hexagonal CuRu5 in P-6m2, hexagonal by DFT (r2SCAN) → room-temperature resistivity 12.4 micro-ohm cm